Relaxed structures from a DFT study of Mg on Si's site at the C core of the Frank partial of vacancy type in SiC (P63mc)

They can include metastable forms and reference structures, such as a clean host or a free molecule. Learned potentials proposed many of the starting structures, and made any amorphous part.

The defect in the dipole's cell (C360MgSi359, charge -2), relaxed in r2SCAN:
720
Lattice="15.9459 -19.0004 0.0069 16.0182 19.0004 0.1043 0 0 12.3107" pbc="T T T"
C 17.721 -11.629 0.035
C 15.942 -9.073 0.032
Si 19.477 -8.421 0.05
C 14.205 -6.497 0.032
Si 15.989 -5.929 0.048
C 5.389 4.885 0.038
Si 21.268 -10.864 0.055
C 21.255 -8.98 0.057
Si 24.803 -8.023 0.071
C 19.484 -6.537 0.058
C 24.805 -6.156 0.07
Si 21.24 -5.85 0.065
C 16.036 -4.061 0.068
C 21.253 -3.992 0.074
Si 12.567 -3.353 0.059
Si 17.8 -3.431 0.074
Si 22.993 -3.298 0.073
C 17.868 -1.562 0.091
C 12.681 -1.529 0.122
Si 16.132 -0.932 0.101
Si 21.348 -0.895 0.087
C 16.101 0.931 0.116
C 21.231 0.921 0.104
Si 14.366 1.545 0.134
Si 19.518 1.544 0.102
C 8.959 3.046 0.094
C 14.278 3.409 0.114
C 19.481 3.419 0.096
Si 10.694 3.759 0.111
Si 21.25 3.963 0.092
Si 16.02 4.054 0.103
C 10.693 5.63 0.094
Si 7.125 5.772 0.069
C 16.004 5.931 0.093
Si 12.452 6.385 0.094
Si 17.769 6.565 0.088
C 7.128 7.678 0.068
C 12.471 8.265 0.085
Si 10.663 8.696 0.08
Si 15.993 9.079 0.082
C 10.667 10.576 0.071
Si 10.982 -0.831 0.164
C 11.005 0.918 0.16
Mg 8.896 1.008 0.339
Si 7.999 -5.308 1.44
C 8.056 -3.441 1.356
C 16.782 -16.746 1.529
C 13.238 -14.038 1.538
Si 15.03 -13.488 1.548
C 9.733 -11.112 1.531
Si 13.29 -10.831 1.55
C 7.95 -8.411 1.503
Si 11.523 -8.173 1.538
C 11.536 -6.296 1.544
C 6.176 -5.697 1.49
C 2.644 -2.896 1.488
Si 4.477 -2.297 1.477
C 4.448 -0.345 1.542
Si 0.775 0.329 1.498
Si 2.656 2.892 1.535
C 18.618 -14.186 1.56
Si 20.402 -13.487 1.575
C 15.048 -11.569 1.56
C 20.402 -11.564 1.587
Si 18.608 -10.982 1.577
C 18.601 -9.086 1.584
C 13.275 -8.941 1.555
C 23.927 -8.73 1.608
Si 16.833 -8.451 1.576
Si 22.122 -8.287 1.599
C 16.849 -6.565 1.587
C 22.121 -6.425 1.604
Si 18.615 -5.926 1.597
Si 13.351 -5.846 1.571
Si 23.87 -5.693 1.608
C 18.648 -4.059 1.61
C 13.409 -3.997 1.599
C 23.845 -3.88 1.611
Si 15.189 -3.419 1.609
Si 20.4 -3.392 1.614
Si 9.871 -3.109 1.566
Si 25.489 -2.946 1.613
C 29.115 -2.93 1.612
C 15.27 -1.555 1.638
C 20.484 -1.54 1.625
Si 24.217 -1.063 1.611
Si 18.729 -0.929 1.63
C 30.896 -0.303 1.611
C 25.29 0.468 1.602
Si 27.184 0.526 1.613
C 18.664 0.93 1.642
Si 22.187 1.48 1.646
Si 16.938 1.561 1.649
C 6.338 2.366 1.594
C 27.373 2.521 1.624
Si 29.183 3.023 1.63
C 22.091 3.348 1.63
Si 8.052 3.38 1.615
C 16.882 3.44 1.642
Si 23.879 3.777 1.621
Si 13.388 3.986 1.648
Si 18.636 4.048 1.635
C 8.016 5.279 1.641
C 23.933 5.635 1.622
C 13.363 5.843 1.634
C 18.635 5.928 1.628
Si 25.753 5.986 1.632
Si 9.776 6.119 1.629
Si 15.12 6.535 1.63
Si 20.417 6.49 1.625
C 9.798 8.001 1.623
Si 7.983 8.395 1.611
C 15.122 8.425 1.622
C 20.417 8.38 1.618
Si 23.994 8.698 1.619
Si 13.33 8.949 1.622
Si 18.658 9.07 1.617
C 13.322 10.849 1.614
C 18.647 10.974 1.609
Si 11.513 11.314 1.61
Si 22.205 11.391 1.608
Si 16.863 11.634 1.612
C 11.499 13.227 1.606
C 16.851 13.558 1.606
Si 13.22 14.098 1.607
Si 18.649 14.176 1.601
Si 14.973 16.759 1.603
C 9.986 -1.283 1.747
Si 13.542 -0.917 1.654
C 13.528 0.925 1.679
Si 11.766 1.497 1.668
C 11.654 3.322 1.657
C 8.761 -0.406 2.036
Si 6.106 0.458 2.093
C 7.462 -0.843 2.208
Si 7.199 -2.651 2.821
Si 8.855 -7.885 3.043
C 8.85 -5.992 3.013
Si 5.315 -4.969 3.027
C 5.351 -3.017 3.003
C 1.663 -0.32 3.044
C 14.042 -16.691 3.064
Si 15.864 -16.094 3.071
C 15.915 -14.168 3.086
Si 17.708 -13.543 3.099
Si 12.381 -13.305 3.077
C 17.72 -11.626 3.113
C 12.39 -11.39 3.085
Si 15.944 -10.966 3.103
Si 21.261 -10.858 3.136
Si 10.639 -10.59 3.073
C 15.941 -9.072 3.11
C 21.253 -8.976 3.135
C 10.609 -8.699 3.073
Si 14.184 -8.373 3.099
Si 19.475 -8.419 3.127
Si 24.802 -8.022 3.149
C 14.205 -6.496 3.11
C 19.484 -6.536 3.135
C 24.804 -6.156 3.148
Si 15.989 -5.928 3.126
Si 21.241 -5.85 3.142
Si 10.679 -5.615 3.084
C 16.036 -4.059 3.145
C 10.735 -3.758 3.119
Si 12.566 -3.356 3.141
Si 22.993 -3.298 3.15
Si 3.465 0.314 3.06
Si 24.449 1.259 3.137
C 3.564 2.262 3.081
Si 5.368 3.013 3.117
C 5.36 4.939 3.123
C 21.306 10.833 3.149
Si 19.541 11.576 3.149
C 14.152 13.497 3.147
C 19.532 13.499 3.14
Si 15.931 14.188 3.145
C 15.903 16.116 3.141
Si 17.719 16.751 3.134
Si 26.523 -5.244 3.151
C 21.255 -3.992 3.151
Si 17.8 -3.43 3.15
C 26.493 -3.322 3.152
Si 28.159 -2.32 3.152
C 17.866 -1.561 3.167
C 12.699 -1.528 3.205
C 23.15 -1.414 3.152
Si 16.128 -0.932 3.175
Si 21.35 -0.895 3.164
C 28.077 -0.27 3.152
Si 29.951 0.354 3.155
C 16.095 0.932 3.189
C 21.233 0.921 3.181
Si 14.359 1.547 3.202
Si 19.519 1.545 3.179
C 8.956 2.871 3.183
C 24.707 3.097 3.157
Si 26.539 3.313 3.164
C 14.277 3.409 3.188
C 19.481 3.419 3.173
Si 10.722 3.748 3.188
Si 21.251 3.963 3.169
Si 16.02 4.054 3.179
C 26.607 5.244 3.172
C 10.68 5.61 3.175
Si 7.108 5.793 3.161
C 21.273 5.836 3.164
C 16.003 5.93 3.17
Si 23.074 6.307 3.161
Si 12.453 6.378 3.171
Si 17.769 6.565 3.166
C 7.122 7.69 3.156
C 23.076 8.188 3.158
C 12.467 8.259 3.163
C 17.768 8.462 3.158
Si 10.661 8.696 3.159
Si 21.322 8.937 3.157
Si 15.992 9.077 3.159
C 10.667 10.576 3.15
C 15.977 10.982 3.152
Si 14.177 11.558 3.152
Si 10.999 -0.894 3.254
C 10.992 0.897 3.254
Si 9.181 1.014 3.337
C 8.011 -3.357 4.44
Si 6.056 0.467 4.437
Si 7.983 -5.261 4.528
C 16.768 -16.746 4.612
C 18.608 -14.179 4.643
C 13.237 -14.038 4.616
Si 15.029 -13.487 4.627
C 15.047 -11.569 4.638
C 9.732 -11.112 4.609
Si 13.289 -10.83 4.627
C 13.274 -8.939 4.633
C 7.948 -8.408 4.583
Si 11.522 -8.169 4.617
C 11.535 -6.291 4.624
Si 13.351 -5.844 4.649
C 6.172 -5.689 4.567
Si 9.829 -3.038 4.639
C 2.621 -2.903 4.563
Si 4.441 -2.296 4.552
C 4.337 -0.347 4.601
Si 0.745 0.328 4.59
Si 2.637 2.9 4.62
Si 20.386 -13.47 4.667
C 20.395 -11.554 4.672
Si 18.603 -10.977 4.658
C 18.599 -9.083 4.662
C 23.929 -8.729 4.688
Si 16.833 -8.45 4.654
Si 22.122 -8.287 4.678
C 16.85 -6.564 4.664
C 22.121 -6.425 4.682
Si 18.615 -5.926 4.674
Si 23.87 -5.692 4.686
C 18.65 -4.059 4.687
C 13.411 -3.995 4.678
C 23.845 -3.88 4.689
Si 15.192 -3.419 4.687
Si 20.401 -3.392 4.69
Si 25.489 -2.946 4.691
C 29.111 -2.932 4.691
C 15.276 -1.556 4.717
C 20.485 -1.54 4.701
Si 24.216 -1.063 4.689
Si 13.552 -0.921 4.738
Si 18.731 -0.929 4.704
C 30.879 -0.305 4.697
C 25.289 0.468 4.681
Si 27.184 0.526 4.692
C 18.664 0.93 4.716
Si 22.187 1.479 4.724
Si 16.94 1.562 4.722
C 6.276 2.428 4.672
C 27.372 2.521 4.703
Si 29.182 3.023 4.71
Si 8.013 3.333 4.715
C 11.66 3.313 4.735
C 22.092 3.348 4.708
C 16.883 3.44 4.717
Si 23.879 3.777 4.698
Si 13.397 3.986 4.725
Si 18.637 4.048 4.711
C 8.02 5.239 4.7
C 23.933 5.635 4.7
C 13.363 5.841 4.712
C 18.635 5.928 4.705
Si 25.753 5.986 4.709
Si 9.773 6.11 4.709
Si 15.121 6.535 4.708
Si 20.417 6.49 4.703
C 9.797 7.993 4.7
Si 7.983 8.398 4.69
C 15.122 8.424 4.7
C 20.417 8.38 4.697
Si 23.993 8.7 4.698
Si 13.329 8.946 4.699
Si 18.657 9.069 4.696
C 13.321 10.847 4.692
C 18.644 10.972 4.69
Si 11.513 11.313 4.688
Si 22.206 11.396 4.686
Si 16.861 11.631 4.69
C 11.498 13.226 4.684
C 16.844 13.554 4.684
Si 13.218 14.096 4.685
Si 18.639 14.171 4.678
Si 14.966 16.757 4.683
C 9.945 -1.197 4.81
C 13.533 0.921 4.75
Si 11.79 1.495 4.785
C 8.738 -0.084 4.986
C 7.28 -0.56 5.445
Si 7.177 -2.499 5.906
C 14.039 -16.691 6.146
Si 10.637 -10.588 6.15
C 10.605 -8.696 6.149
Si 8.853 -7.874 6.119
C 8.845 -5.973 6.085
Si 5.321 -4.951 6.1
C 5.351 -2.994 6.07
C 1.665 -0.319 6.129
Si 3.472 0.32 6.124
Si 15.86 -16.094 6.155
C 15.912 -14.167 6.167
Si 17.704 -13.542 6.182
Si 12.381 -13.304 6.155
C 17.718 -11.624 6.193
C 12.389 -11.389 6.163
Si 15.943 -10.966 6.182
Si 21.263 -10.861 6.216
C 15.941 -9.072 6.188
C 21.255 -8.979 6.214
Si 14.185 -8.373 6.176
Si 19.476 -8.42 6.206
Si 24.803 -8.021 6.227
C 14.208 -6.497 6.186
C 19.485 -6.537 6.213
C 24.805 -6.155 6.226
Si 15.991 -5.928 6.203
Si 21.241 -5.85 6.221
Si 10.674 -5.593 6.152
Si 26.523 -5.244 6.23
C 16.04 -4.061 6.221
C 21.254 -3.992 6.229
C 10.721 -3.727 6.179
Si 17.803 -3.431 6.227
Si 12.561 -3.348 6.214
Si 22.993 -3.298 6.228
C 26.492 -3.321 6.23
Si 28.159 -2.32 6.232
C 17.873 -1.562 6.242
C 23.149 -1.414 6.23
Si 16.139 -0.932 6.25
Si 21.349 -0.895 6.241
C 28.075 -0.271 6.234
Si 29.947 0.353 6.241
Si 24.449 1.259 6.215
C 3.554 2.263 6.158
Si 5.355 2.999 6.189
C 24.707 3.097 6.235
Si 26.538 3.313 6.243
Si 21.251 3.963 6.247
C 5.356 4.933 6.206
C 26.607 5.244 6.249
Si 7.111 5.772 6.232
C 21.273 5.836 6.242
C 16.004 5.931 6.247
Si 23.074 6.307 6.239
Si 12.455 6.378 6.25
Si 17.77 6.565 6.244
C 7.126 7.674 6.226
C 23.075 8.188 6.235
C 12.468 8.258 6.241
C 17.767 8.461 6.237
Si 10.661 8.694 6.237
Si 21.322 8.94 6.234
Si 15.992 9.077 6.237
C 10.667 10.574 6.227
C 21.307 10.836 6.227
C 15.977 10.982 6.231
Si 14.177 11.557 6.23
Si 19.543 11.581 6.226
C 14.151 13.497 6.225
C 19.536 13.507 6.216
Si 15.93 14.188 6.223
C 15.902 16.116 6.221
Si 17.716 16.753 6.214
C 12.692 -1.52 6.278
Si 10.981 -0.881 6.321
C 16.103 0.931 6.262
C 21.232 0.921 6.259
Si 14.372 1.549 6.279
Si 19.519 1.544 6.255
C 8.968 2.865 6.26
C 14.281 3.41 6.264
C 19.481 3.419 6.25
Si 10.724 3.747 6.27
Si 16.024 4.055 6.256
C 10.682 5.607 6.25
C 11.02 0.909 6.359
Si 9.203 1.015 6.45
Si 6.273 0.291 7.397
C 8.011 -3.325 7.51
C 6.175 -5.68 7.641
Si 7.982 -5.239 7.598
C 2.635 -2.898 7.64
Si 4.461 -2.299 7.614
C 4.457 -0.341 7.596
C 16.773 -16.746 7.694
C 18.609 -14.183 7.723
C 13.236 -14.037 7.695
Si 15.028 -13.487 7.706
Si 20.39 -13.479 7.746
C 15.046 -11.568 7.717
C 9.732 -11.111 7.686
Si 18.604 -10.979 7.737
Si 13.288 -10.829 7.705
C 18.6 -9.084 7.74
C 13.274 -8.938 7.709
Si 16.833 -8.45 7.731
C 7.947 -8.405 7.657
Si 11.522 -8.168 7.689
C 16.85 -6.564 7.742
C 11.536 -6.289 7.688
Si 13.353 -5.845 7.721
C 13.415 -3.997 7.745
Si 9.834 -3.035 7.717
Si 0.765 0.329 7.673
C 6.323 2.324 7.679
Si 2.644 2.896 7.697
C 20.396 -11.56 7.753
C 23.929 -8.73 7.763
Si 22.122 -8.287 7.756
C 22.121 -6.424 7.76
Si 18.616 -5.926 7.752
Si 23.87 -5.692 7.764
C 18.65 -4.059 7.765
C 23.844 -3.88 7.767
Si 15.197 -3.42 7.76
Si 20.401 -3.392 7.769
Si 25.489 -2.945 7.769
C 29.115 -2.931 7.77
C 15.29 -1.557 7.786
C 20.485 -1.54 7.78
Si 24.216 -1.063 7.767
Si 13.572 -0.92 7.803
Si 18.731 -0.929 7.784
C 30.89 -0.304 7.781
C 25.288 0.468 7.76
Si 27.183 0.526 7.772
C 13.563 0.922 7.826
C 18.665 0.93 7.794
Si 22.186 1.479 7.802
Si 16.941 1.561 7.801
C 27.372 2.521 7.782
Si 29.181 3.023 7.79
Si 8.031 3.319 7.784
C 11.67 3.319 7.813
C 22.091 3.348 7.786
C 16.883 3.44 7.795
Si 23.879 3.776 7.776
Si 13.404 3.99 7.805
Si 18.637 4.048 7.789
C 8.024 5.23 7.772
C 23.933 5.635 7.777
C 13.367 5.843 7.79
C 18.636 5.928 7.783
Si 25.752 5.987 7.787
Si 9.776 6.107 7.786
Si 15.123 6.537 7.786
Si 20.417 6.491 7.78
C 9.797 7.992 7.776
Si 7.984 8.397 7.762
C 15.123 8.425 7.778
C 20.417 8.381 7.773
Si 23.993 8.701 7.773
Si 13.33 8.947 7.778
Si 18.658 9.07 7.774
C 13.322 10.848 7.77
C 18.646 10.975 7.767
Si 11.513 11.314 7.766
Si 22.208 11.402 7.762
Si 16.863 11.633 7.768
C 11.5 13.227 7.762
C 16.849 13.557 7.761
Si 13.22 14.098 7.764
Si 18.646 14.174 7.755
Si 14.971 16.759 7.764
C 9.968 -1.2 7.893
Si 11.83 1.504 7.869
C 8.766 -0.108 8.108
C 7.31 -0.58 8.617
Si 7.201 -2.525 9.01
C 5.365 -2.998 9.149
C 14.043 -16.69 9.224
Si 15.866 -16.094 9.233
C 15.914 -14.168 9.246
Si 12.38 -13.304 9.233
C 12.389 -11.388 9.241
Si 10.638 -10.588 9.226
C 10.608 -8.696 9.224
Si 8.854 -7.877 9.191
C 8.85 -5.98 9.152
Si 10.682 -5.61 9.22
Si 5.327 -4.953 9.179
C 10.744 -3.753 9.239
C 1.732 -0.317 9.196
Si 3.574 0.322 9.179
C 3.586 2.251 9.227
Si 5.397 2.935 9.239
Si 17.708 -13.546 9.261
C 17.719 -11.628 9.271
Si 15.944 -10.967 9.26
Si 21.263 -10.859 9.291
C 15.942 -9.072 9.265
C 21.254 -8.977 9.292
Si 14.185 -8.372 9.253
Si 19.476 -8.419 9.283
Si 24.803 -8.022 9.304
C 14.206 -6.496 9.262
C 19.484 -6.536 9.291
C 24.805 -6.156 9.304
Si 15.99 -5.928 9.281
Si 21.24 -5.85 9.299
Si 26.523 -5.244 9.307
C 16.038 -4.06 9.3
C 21.254 -3.992 9.307
Si 12.578 -3.357 9.285
Si 17.801 -3.431 9.306
Si 22.993 -3.298 9.306
C 26.493 -3.321 9.308
Si 28.161 -2.319 9.31
C 17.87 -1.562 9.323
C 12.74 -1.534 9.341
C 23.149 -1.414 9.308
Si 16.134 -0.933 9.333
Si 21.348 -0.895 9.32
C 28.079 -0.269 9.312
Si 29.955 0.355 9.319
C 16.108 0.93 9.343
C 21.231 0.921 9.337
Si 24.448 1.259 9.294
Si 19.517 1.544 9.335
C 8.983 2.867 9.339
C 24.706 3.098 9.313
Si 26.538 3.313 9.321
C 14.282 3.41 9.345
C 19.48 3.419 9.329
Si 21.25 3.963 9.325
Si 16.024 4.055 9.336
C 5.378 4.894 9.265
C 26.606 5.244 9.327
C 10.686 5.612 9.327
Si 7.112 5.782 9.295
C 21.273 5.836 9.32
C 16.005 5.931 9.326
Si 23.074 6.307 9.315
Si 12.457 6.38 9.328
Si 17.77 6.566 9.322
C 7.123 7.684 9.292
C 23.075 8.188 9.311
C 12.469 8.26 9.318
C 17.768 8.463 9.314
Si 10.662 8.696 9.313
Si 21.323 8.941 9.31
Si 15.993 9.079 9.315
C 10.667 10.576 9.304
C 21.308 10.838 9.302
C 15.979 10.985 9.308
Si 14.179 11.56 9.307
Si 19.545 11.583 9.303
C 14.155 13.5 9.303
C 19.541 13.508 9.294
Si 15.937 14.193 9.301
C 15.917 16.122 9.299
Si 17.74 16.756 9.292
Si 11.058 -0.888 9.365
C 11.077 0.902 9.425
Si 14.378 1.548 9.366
Si 10.738 3.752 9.353
Si 9.287 1.028 9.52
Si 6.375 0.312 10.527
C 8.048 -3.379 10.587
C 7.948 -8.411 10.731
C 6.18 -5.685 10.72
Si 7.996 -5.27 10.674
C 2.657 -2.891 10.723
Si 4.495 -2.299 10.699
C 4.547 -0.343 10.698
Si 0.799 0.329 10.743
C 16.789 -16.747 10.767
C 18.621 -14.191 10.797
C 13.237 -14.037 10.771
Si 15.029 -13.487 10.783
Si 20.409 -13.503 10.816
C 15.047 -11.569 10.794
C 20.405 -11.574 10.824
C 9.733 -11.111 10.763
Si 18.61 -10.985 10.812
Si 13.289 -10.83 10.783
C 18.602 -9.088 10.818
C 13.275 -8.94 10.787
C 23.928 -8.731 10.841
Si 16.834 -8.452 10.809
Si 22.122 -8.287 10.833
Si 11.524 -8.172 10.767
C 16.849 -6.565 10.82
C 22.121 -6.424 10.837
C 11.537 -6.294 10.767
Si 18.615 -5.927 10.83
Si 13.352 -5.845 10.801
Si 23.87 -5.692 10.842
C 18.648 -4.059 10.844
C 13.413 -3.997 10.829
C 23.844 -3.88 10.845
Si 15.193 -3.419 10.842
Si 20.4 -3.392 10.847
Si 9.879 -3.107 10.783
Si 25.489 -2.945 10.846
C 29.119 -2.928 10.847
Si 24.216 -1.063 10.845
C 25.289 0.468 10.836
Si 27.183 0.527 10.848
C 6.361 2.316 10.772
Si 2.665 2.887 10.772
C 8.018 5.272 10.824
Si 7.984 8.394 10.838
Si 23.993 8.698 10.849
C 13.323 10.85 10.846
C 18.648 10.976 10.845
Si 11.514 11.315 10.843
Si 22.209 11.398 10.84
Si 16.865 11.636 10.845
C 11.501 13.228 10.839
C 16.855 13.561 10.84
Si 13.222 14.1 10.841
Si 18.655 14.179 10.834
Si 14.979 16.761 10.839
C 15.28 -1.557 10.874
C 20.484 -1.54 10.858
C 10.067 -1.282 10.901
Si 13.556 -0.917 10.898
Si 18.729 -0.929 10.863
C 8.868 -0.401 10.9
C 30.909 -0.302 10.852
C 13.56 0.924 10.907
C 18.664 0.93 10.875
Si 22.186 1.479 10.879
Si 16.939 1.56 10.883
C 27.372 2.522 10.859
Si 29.182 3.024 10.866
C 11.667 3.324 10.895
C 22.091 3.348 10.864
Si 8.061 3.365 10.874
C 16.882 3.439 10.875
Si 23.879 3.777 10.854
Si 13.396 3.989 10.885
Si 18.636 4.048 10.868
C 23.932 5.635 10.855
C 13.367 5.845 10.868
C 18.635 5.928 10.861
Si 25.752 5.987 10.864
Si 9.776 6.118 10.862
Si 15.122 6.537 10.864
Si 20.417 6.491 10.857
C 9.799 8 10.851
C 15.123 8.426 10.855
C 20.417 8.381 10.85
Si 13.331 8.95 10.855
Si 18.659 9.071 10.852
Si 11.812 1.501 10.977
C 7.65 -0.711 11.489
Si 7.28 -2.579 12.105
C 8.855 -6.007 12.23
C 5.403 -2.976 12.236
C 14.045 -16.69 12.297
Si 15.869 -16.094 12.305
C 15.916 -14.168 12.32
Si 17.711 -13.547 12.333
Si 12.381 -13.304 12.31
C 12.39 -11.39 12.318
Si 15.945 -10.967 12.336
Si 10.64 -10.591 12.304
C 10.611 -8.701 12.303
Si 14.185 -8.373 12.331
Si 8.857 -7.893 12.268
Si 10.683 -5.626 12.307
Si 5.339 -4.95 12.26
C 10.743 -3.773 12.335
C 1.746 -0.316 12.272
Si 3.602 0.321 12.278
C 3.599 2.248 12.309
Si 5.413 2.919 12.332
Si 26.523 -5.244 12.384
C 26.494 -3.321 12.385
Si 28.161 -2.319 12.385
C 23.149 -1.414 12.385
C 28.08 -0.269 12.385
Si 29.957 0.355 12.388
Si 24.448 1.259 12.37
C 24.706 3.098 12.391
Si 26.538 3.314 12.398
C 26.606 5.244 12.404
C 21.273 5.836 12.397
Si 23.074 6.307 12.394
C 23.076 8.188 12.39
C 17.768 8.462 12.391
Si 21.323 8.938 12.388
C 21.308 10.834 12.379
C 15.979 10.985 12.385
Si 14.179 11.56 12.385
Si 19.548 11.584 12.381
C 14.156 13.501 12.38
C 19.548 13.514 12.373
Si 15.937 14.194 12.378
C 15.918 16.123 12.375
Si 17.744 16.758 12.368
